DFT results

formula	symmetry	case	functional	remark	result	experiment
AlO4Ta	I41md	(110) slab, 6.9 Å thick film	r2SCAN meta-GGA	-	valence band maximum below the vacuum level 8.29 eV	-
InCu3O2	R-3m	(0001) surface, 6.5 Å film	DFT (PBEsol)	-	valence band maximum below the vacuum level 4.78 eV	-
WTi3C4	R-3m	Mg substituting for Ti (site 2 of 2), 1 in 12	r2SCAN meta-GGA	-	density of states within about 0.4 eV of the Fermi energy 0.234 states/eV per atom	-
As3Ga2In2P	R3m	Hg_In center (next to 3 As and 1 P), 1 of 8 replaced	r2SCAN+D3(BJ)	doubtful: the moment doesn't fit the electron count, so bands are partly filled on this k-mesh	total spin moment m_s of the cell 0.556 Bohr magnetons; maximum spin magnetic moment on a single atom 0.067 Bohr magnetons	-
defect chalcopyrite In2Te4Zn	-	-	rSCAN	-	harmonic average of the effective mass of holes over crystal directions 0.242 m_0	-
Mo3Nb4TaW2	Amm2	-	PET-OMat-S (machine-learned potential)	-	V/N 17.0 Å³/atom	-
tetragonal Si2W	I4/mmm	(110) slab, 20.4 Å thick film	DFT (PBEsol)	-	mean nearest-neighbour distance 2.557 Å; slab thickness d between the centres of the outermost atoms 18.19 Å; minimum interatomic distance 2.486 Å	-
rock-salt PbTe	Fm-3m	(001) slab, 19.3 Å thick film	HSE06 hybrid DFT	-	computed energy gap 1.40 eV	bulk PbTe (rock salt, Fm-3m): band gap 0.31 eV (300 K)
Hf2Ti2C3N	R-3m	-	r2SCAN meta-GGA	-	density of states within about 0.4 eV of the Fermi energy 0.206 states/eV per atom	-
CuPt-type AsGa2Sb	-	(11-20) slab, 6.4 Å thick film	r2SCAN meta-GGA	-	valence band maximum below the vacuum level 5.00 eV	-
HfTiO4	Pmc21	neutral O vacancy (next to 2 Ti), 24-atom cell	HSE06 hybrid DFT	-	computed maximum gap around the Fermi energy 3.125 eV; computed occupied-unoccupied gap 1.464 eV	HfTiO4 (orthorhombic, Pbcn): optical gap 3.42 eV (film, annealed, indirect allowed transition, XPS Hf:Ti 0.38:0.62, optical absorption)
Mo2W	I4/mmm	(110) slab, 8.9 Å thick film	r2SCAN meta-GGA	-	surface energy γ 3.18 J m⁻²	-
CrMnP2S6	C2	nanosheet, number of layers: 1	DFT-LDA	-	computed energy gap 0.00 eV	-
In2Ga2AlP5	R3m	(11-20) surface, 6.0 Å film	DFT-LDA	-	valence band maximum below the vacuum level 5.59 eV	-
BrRe3Se2Te2	P-1	nanosheet, layer count 2	HSE06@PBE	-	electron affinity χ 4.76 eV	-
In2SSe	P-3m1	-	PBE+D3(BJ)	-	V/N 27.9 Å³/atom	-